{"compound": "PdV2", "space_group": "P4/nmm", "system": "(100) surface, film thickness 5.9 Å", "method": "PBEsol+DMFT", "largest lasting magnetic moment of any d shell in the paramagnetic regime [μ_B]": 2.393, "largest instantaneous d-shell magnetic moment [μ_B]": 2.871}
{"compound": "AuPt3La4", "space_group": "Pmm2", "system": "Pt_La^{0} defect (next to 7 Pt), relative to the pure elements, supercell of 32 atoms", "method": "BEEF-vdW", "remark": "doubtful: it includes the strain energy of another functional's geometry", "formation energy [eV]": 1.6}
{"compound": "Pt3CoPd4Fe", "space_group": "Cm", "method": "HSE06 hybrid DFT", "D(E) averaged from about 0.4 eV below to about 0.4 eV above E_F [states/eV per atom]": 0.423, "spin polarisation in the vicinity of the Fermi level [%]": -37.77, "largest local magnetic moment (spin contribution) [μ_B]": 3.759}
{"compound": "Hf3Al2", "space_group": "P42/mnm", "system": "(100) surface, 15.0 Å film", "method": "HSE06 hybrid DFT", "theoretical VBM–CBM gap [eV]": 0.0}
{"compound": "Zn4Cd3Te7", "space_group": "P1", "system": "As_Te defect (site 3 of 7), site fraction 1/14", "method": "HSE06 hybrid DFT", "theoretical max. energy gap near E_F [eV]": 1.549, "theoretical gap between the highest occupied and lowest unoccupied levels [eV]": 0.000}
{"compound": "CuBa2LiP2", "space_group": "P-6m2", "system": "(11-20) surface, film thickness 6.4 Å", "method": "WC", "electron affinity [eV]": 1.9}
{"compound": "Zr2Ta2Se7S", "space_group": "P3m1", "system": "far pair", "method": "optB88-vdW", "D(E) averaged from about 0.4 eV below to about 0.4 eV above E_F [states/eV per atom]": 0.384}
{"compound": "Cd3MgS3Se", "space_group": "Cm", "method": "DFT (PBEsol)", "average electron effective mass [mₑ]": 0.14}